r²SCAN gives Ruddlesden-Popper Sr<sub>2</sub>TiO<sub>4</sub> (I4/mmm) a highest Γ-point phonon frequency including LO-TO splitting of 727 1/cm.